Calculations on Rb3Y3HfSe8 [R-3m] with r2SCAN+rVV10 yield a 4p orbital population per Rb atom (occupied states) of 6.0, a band center ε_4p − E_VBM of occupied Rb states of -10.60 eV, a 4d orbital population per Y atom (occupied states) of 1.8, a 5d orbital population per Hf atom (occupied states) of 2.5, a 4p orbital population per Se atom (occupied states) of 4.8 and a band center ε_4p − E_VBM of occupied Se states of -1.74 eV.

With r2SCAN, we obtain for NiCu2Au [P4/mmm, no. 123] a 3d orbital population per Ni atom (occupied states) of 9.0, a normalized first moment of the occupied Ni 3d projected density of states about E_F of -1.33 eV, a 3d orbital population per Cu atom (occupied states) of 9.8, a normalized first moment of the occupied Cu 3d projected density of states about E_F of -2.68 eV, a 5d orbital population per Au atom (occupied states) of 9.7 and a normalized first moment of the occupied Au 5d projected density of states about E_F of -4.90 eV.